Simulation summary

DFT-PBEsol predicts that SiO2 in P1 (+1% biaxial strain in the (001) plane) has a strain energy of 0.762 meV/atom and an average in-plane normal stress (+ tensile, − compressive) of 0.904 GPa.